{"formula": "surface reaction Al(C2H5)2* + TaCl5* ⟶ Al(C2H5)2Cl* + TaCl4* on the Al-terminated Al3Ta(110) slab", "xc": "rev-vdW-DF2", "Ta-Cl distance in the transition state (breaking bond) [Å]": 3.17, "Al-Cl distance in the transition state (forming bond) [Å]": 3.32, "magnitude of the transition state's imaginary frequency (rigid slab) [cm-1]": 65, "net Bader charge on the adsorbate in the transition state [e]": -2.51, "zero-point correction to the forward barrier [eV]": 0.01}
{"formula": "amorphous InGaZnO_x (In/Ga/Zn molar ratio 2/1/1)", "case": "In atom (bonded to 5 O at 2.07 to 2.31 Å), no defects, quench #2", "xc": "r²SCAN", "remark": "such values missed their lab check, which had only other elements; a learned potential made the glass", "quadrupole coupling C_Q of ¹¹⁵In [MHz]": 214, "field-gradient asymmetry η": 0.45}
{"formula": "SiMe2(NMe2)2 adsorbed on α-quartz SiO2(0001) with 9.7 geminal silanols per nm²", "case": "not dissociated, surface concentration 0.70E14 cm-2", "xc": "HSE06-D3//r2SCAN+rVV10", "remark": "the same calculation in r2SCAN+rVV10 missed its lab check", "adsorption energy (negative if bound) [eV]": -0.76}
{"formula": "isolated Cu⁰–Ru⁰ atom pair", "case": "lowest electronic state found, relative to the separated-atom limit", "xc": "scalar-relativistic CCSD(T)", "remark": "not checked against measurements", "interaction energy (1.8 Å apart) [eV]": 1.254, "interaction energy (2 Å apart) [eV]": -0.822, "interaction energy (2.2 Å apart) [eV]": -1.600}
{"formula": "HfO2 in the monoclinic P21/c structure, cation sublattice 6.25% occupied by Mo and 3.12% vacant to compensate the dopant charge", "case": "unstressed, disorder represented by a single Hf29Mo2O64 quasirandom cell", "xc": "LDA", "remark": "not checked against measurements", "shortest edge of the pseudocubic cell [Å]": 5.040, "middle edge of the pseudocubic cell [Å]": 5.134, "longest edge of the pseudocubic cell [Å]": 5.186}
{"formula": "gas-phase reaction BiH2(NEt2) → BiH3 + EtN=CHMe", "xc": "r2SCAN-D4//PBE0-D3(BJ)", "remark": "not checked against measurements", "activation enthalpy at 298 K (one step) [kJ/mol]": 225.2}
{"formula": "gaseous HF", "case": "name: hydrogen fluoride", "xc": "ωB97M-V without VV10//ωB97X-D3(BJ)", "remark": "not checked against measurements", "mean static electronic polarizability [Å³]": 0.794}
{"formula": "AlF/RhAl(110), Al/Rh-terminated surface", "case": "A = 1.01 nm²", "xc": "rev-vdW-DF2", "work function (1.0 per nm²) [eV]": 5.47, "mean Bader charge per adsorbate (1.0 per nm²) [e]": 0.93, "work function (4.0 per nm²) [eV]": 6.43, "mean Bader charge per adsorbate (4.0 per nm²) [e]": 0.94, "work function (5.9 per nm²) [eV]": 4.72, "mean Bader charge per adsorbate (5.9 per nm²) [e]": 0.94}
{"formula": "oxygen vacancy with added hydrogen near the interface between Si4O5N2 and (001) silicon", "case": "d_int = 0.3 Å (in a-Si4O5N2, from interface #1)", "xc": "r²SCAN", "remark": "one site in one model; its depth differs with its charge; not checked against measurements", "binding energy (positive if bound) relative to a free H atom (Fermi level at the CBM of Si) [eV]": 1.98}
{"formula": "Mn segregated to the Σ11 (113)[1-10] symmetric tilt GB in face-centred cubic Rh", "case": "number of solute atoms per unit GB area = 1.19 nm⁻²", "xc": "RPBE", "remark": "the same calculation in r2SCAN missed its lab check", "segregation energy from its most stable site in bulk Rh (negative if bound) (most stable site) [eV]": -0.06}
{"formula": "gaseous NiOBr", "case": "name: bromooxonickel", "xc": "r2SCAN-D4//ωB97X-D3(BJ)", "remark": "the doublet is spin-contaminated, so the true gap may differ much", "electronic energy of the doublet relative to the quartet [eV]": 0.46}
{"formula": "clean Cu(111)", "case": "Sb atom (bonded to 3 C, and to 3 Cu of the surface) of intact adsorbed SbMe3, at a coverage of 1.14/nm²", "xc": "r2SCAN+rVV10", "bond length Sb-C [Å]": 2.15, "shortest bond length Sb-Cu (to the surface) [Å]": 2.72, "longest bond length Sb-Cu (to the surface) [Å]": 2.76, "height above the adsorbate-free surface's top heavy atom [Å]": 2.3}